Task: estimate the r2SCAN result for Cu3In2GaO6 (space group C2/m) (on the lattice of Cu3In2AlO6).
Answer: calculated smallest direct gap 1.581 eV

Measurements on unstrained SiC (3C, F-43m) find a smallest direct gap of 6.0 eV (298 K).
Task: estimate the r²SCAN+rVV10 result for hexagonal SiC (space group P-6m2) ((0001) plane strained biaxially by +3.6%, remaining dimensions unchanged).
Answer: calculated smallest direct gap 1.887 eV